Calculated properties

formula; symmetry; system; expt.; theory; result
scandium(III) sulfide (Sc₂S₃); C2/m, No. 12; (010) surface, 5.5 Å thick layer; bulk Sc2S3 (Fddd): band gap 2.8 eV; vdW-DF-cx; computed smallest valence-to-conduction band gap at the same k-point 1.474 eV
Ge₃Pd₂Pt₄; Amm2, No. 38; (010) surface, 11.5 Å thick layer; -; PET-OMat-S (machine-learned potential); surface energy 1.20 J m⁻²